Computed values

At the EAM (force field) level, Co2Ni3Pd3 [P2/m] (-1% uniaxial strain along [010]) shows an energy relative to the unstrained cell of 0.577 meV/atom and a uniaxial stress, positive in tension of -1.493 GPa.

According to PBEsol+DMFT, monoclinic CLa2Mn2Si2 [C2/m, no. 12] has a calculated band gap of 0.0 eV.